Calculated properties

CoCrFeO4 [Imma], neutral H interstitial, 28-atom cell, from the pure elements by DFT-PBEsol (remark: not the ground state; doubtful) -> E_f 0.8 eV
LaBiO4, (001) film, about 10 Å thick (on the ordered crystal's own axes), with S for the outermost O by DFT-PBEsol -> ionization potential (IP) 5.9 eV
Ge3Bi12SiTe20 [P31m] by DFT-HSE06 -> computed maximum bandgap in the neighbourhood of the Fermi energy 0.436 eV, computed energy gap between occupied and unoccupied states 0.000 eV
Pt3Cu2 [P4/m], (110) surface, 8.6 Å film by DFT-r2SCAN -> γ_surf 2.1 J m⁻²
SrTiIr(100) [P4/nmm], thickness t = 10.7 Å by DFT-PBEsol -> electronic density of states near the Fermi level (within about 0.2 eV) 1.179 states/eV per atom
Ca2MgCu2 [P-3m1], point defect Pb_Mg, site fraction 1/6 by r2SCAN+rVV10 -> energy of substitution -0.1 eV
TaNb2W3 [P4/mmm] by r2SCAN+SOC -> formation energy per atom 0.0 eV/atom
Sc5RuAu4 [P4/mmm], point defect Lu_Sc (site 1 of 3), 5% Lu doping by SOGGA (remark: doubtful: the k-mesh, or the interpolation on it, may be too coarse) -> electronic density of states near the Fermi level (within about 0.4 eV) 0.720 states/eV per atom
Ti2Ir [I4/mmm] by DFT-PBEsol -> softest optical mode frequency at q = 0 (negative if unstable) 178.4 cm⁻¹
TaReSi(10-10) [P-62m], thickness t = 17.8 Å by DFT-HSE06 -> E_vac − EF 4.6 eV
Y3CuGeS7 [P63] by HISS -> computed maximum bandgap in the neighbourhood of the Fermi energy 3.362 eV, computed energy gap between occupied and unoccupied states 3.362 eV [observed: band gap 2.12 eV (hexagonal, approximate value)]
YCuSi [P63/mmc], Ge substituting for Si, 1 in 8 by DFT-r2SCAN -> electronic density of states near the Fermi level (within about 0.4 eV) 0.408 states/eV per atom